Fr2AsOF5 (space group I4mm)
functional: HISS
computed band gap: 6.1 eV

monoclinic ordered Sc0.75Al0.25N (space group #10), biaxially strained by +0.75% in the (100) plane
functional: GGA-PBEsol
remark: doubtful: the gap is so narrow that the bands may be crossed or inverted
computed band gap: 0.1 eV

BaCaRuGaO6 (space group F-43m)
functional: MVS
remark: not the ground state
computed band gap: 0.8 eV

C9H5N (space group P-1), +1.5% biaxial strain in the (001) plane, other dimensions held
functional: r2SCAN+rVV10
remark: doubtful: a control may not isolate what it is meant to, or may not be quite as described
computed band gap: 3.1 eV

monoclinic Cu5Ni2Al (space group #12), external pressure of 15 GPa
functional: GGA-PBEsol
computed band gap: 0.0 eV

orthorhombic Lu2SeO5 (space group #39), lattice fixed to that of Bi2SeO5
functional: GGA-PBEsol
computed band gap: 3.9 eV

monoclinic InB3NP3 (space group #6), external pressure of 3 GPa
functional: HSE
computed band gap: 0.0 eV

cubic PbSiO4 (space group #216), lattice fixed to that of SnSiO4
functional: DSH
computed band gap: 7.2 eV

hexagonal SnZr2 (space group #194), lattice fixed to that of Ti2Sn
functional: BEEF-vdW
computed band gap: 0.0 eV

rhombohedral WNb2Hf2C5 (space group #160)
functional: TM
computed band gap: 0.0 eV

KLaCl4 (space group P4/mmm), on the lattice of KLaBr4
functional: HSE
computed band gap: 5.1 eV

monoclinic SnPb2SrTe3S (space group #6)
functional: mTASK
computed band gap: 1.4 eV